Computed values

HSE06 gives MnSnVSe3 (Cmcm) a theoretical E$_g$ of 0.0 eV.